Interstitial O (Oᵢ) diffusion in CoAl (cobalt monoaluminide) [Pm3̄m] was studied in PBEsol + harmonic transition-state theory on rescaled r2SCAN geometries and vibrations (remark: not checked against measurements; run without spin, though r2SCAN would give the crystal moments; the barrier differs much at the rougher settings that chose the path; most of the impurity would be trapped at vacancies, so a measured diffusivity would be lower), where its log10 of the diffusivity in m²/s (100 °C) equals -12.5, its log10 of the diffusivity in m²/s (400 °C) equals -10.2, its log10 of the diffusivity in m²/s (800 °C) equals -9.1, its activation energy of diffusion (Arrhenius slope at 400 °C) equals 0.39 eV and its log10 of the diffusion prefactor D0 in m²/s (400 °C) equals -7.3.

SiHCl3 adsorbed on Si(100)-(2×1), with one Cl on each dimer atom (1.18 nm² cell, gas at 10 Pa) was studied in transition-state theory on r2SCAN+rVV10 (remark: not checked against measurements), where its log10 of the equilibrium fractional coverage by the intact molecule, ignoring reactions (250 °C) equals -10.0.

oxygen vacancy in amorphous In–Ga–Zn–O (In:Ga:Zn = 1:1:2) (162-atom sample no. 3) was studied in HISS + transition-state theory with r2SCAN prefactors (remark: a learned potential made the glass; not checked against measurements), where its log10 of the defect's diffusivity in cm²/s (at 100 °C, Fermi level at the conduction band minimum, with trapping at charge 0) equals -24.8, its log10 of the defect's diffusivity in cm²/s (at 200 °C, Fermi level at the conduction band minimum, with trapping at charge 0) equals -19.4, its log10 of the defect's diffusivity in cm²/s (at 300 °C, Fermi level at the conduction band minimum, with trapping at charge 0) equals -15.9 and its log10 of the defect's diffusivity in cm²/s (at 400 °C, Fermi level at the conduction band minimum, with trapping at charge 0) equals -13.5.

Within HSE06 on r2SCAN geometries, an O atom (bonded to 1 Ga and 2 Zn; 3.09 Å from the defect) at interstitial H (charge -1; as H on metal; nearest metals Ga at 1.6 Å, Ga at 2.2 Å, Ga at 3.0 Å, Zn at 3.1 Å and Zn at 3.3 Å) in Ga-Zn-O in the amorphous phase (Ga:Zn at. ratio 1:1) (remark: such values missed their lab check; a learned potential made the glass; usually not the lowest form at this charge) is found to have a quadrupole coupling C_Q of ¹⁷O of -3.37 MHz.